Crystal; Space group; Functional; B0 [GPa]; experimental value
Mg2Si; Fm-3m; LDA; 57; bulk modulus 55 GPa (Voigt average from measured stiffnesses)
InAlPBi; Cm; PBE; 46; -
Ni4SiGeO8; F-43m; PBEsol; 214; -
Mg4Cd4S4Te3Se; Imm2; PET-OMAD-S (machine-learned potential); 47; -
ZrTiGe2Si2; C2; PET-MAD-S 1.6 (machine-learned potential); 110; -
ordered In0.25Ga0.75Se; P21/m; PBE+D3(BJ); 29; -
ordered GaP0.4As0.6; Cm; MACE-MPA-0 (machine-learned potential); 73; -
HfZrN2; P-6m2; LDA; 290; -
PdPtGeSi; Cm; MACE-MPA-0 (machine-learned potential); 146; -
Zn2SO; P-4m2; PBE; 92; -
TaNbN2; Imm2; PET-MAD-S 1.6 (machine-learned potential); 272; -
VNbCN; P3m1; PBEsol; 312; -